Calculated properties

With r²SCAN, we obtain for an O vacancy with added N near the interface of amorphous Al2O3 on amorphous InGaZn4O7 (0.2 Å into the amorphous InGaZn4O7 from interface 2) (remark: one site in one model; a lower structure may be missing; not checked against measurements) a binding energy (positive if bound) relative to a free N atom (charge +2 before and after) of 2.82 eV, a binding energy (positive if bound) relative to a free N atom (Fermi level at mid-gap of amorphous InGaZn4O7) of 2.82 eV and a binding energy (positive if bound) relative to a free N atom (Fermi level at the CBM of amorphous InGaZn4O7) of 4.39 eV. With r²SCAN, we obtain for an O vacancy with added N near the interface of amorphous SiO2 on amorphous InGaZnO4 (model 2) (6.6 Å into the amorphous InGaZnO4 from interface 1) (remark: one site in one model; a nearby site is lower; a lower state of another sort isn't counted; includes a wider rearrangement of the stack; not checked against measurements) a binding energy (positive if bound) relative to a free N atom (charge +1 before and after) of 4.55 eV. With HSE, we obtain for near-interfacial V_O defect with one N atom added, a-Al2O3 on a-In3GaZn2O8 (in the amorphous Al2O3, 0.4 Å away from interface 2) (remark: one site in one model; a nearby site is lower; a lower state of another sort isn't counted; includes a wider rearrangement of the stack; a lower structure may be missing; not checked against measurements) a binding energy (positive if bound) relative to a free N atom (charge +2 before and after) of 3.08 eV, a binding energy (positive if bound) relative to a free N atom (Fermi level at the VBM of amorphous In3GaZn2O8) of 5.97 eV, a binding energy (positive if bound) relative to a free N atom (Fermi level at mid-gap of amorphous In3GaZn2O8) of 3.71 eV and a binding energy (positive if bound) relative to a free N atom (Fermi level at the CBM of amorphous In3GaZn2O8) of 4.32 eV. Calculations on near-interfacial V_O defect with one N atom added, a-Al2O3 on a-SiO2 (in the amorphous Al2O3, 0.6 Å away from interface 1) with HSE (remark: one site in one model; includes a wider rearrangement of the stack; not checked against measurements) yield a binding energy (positive if bound) relative to a free N atom (Fermi level at the CBM of amorphous Al2O3) of 6.92 eV.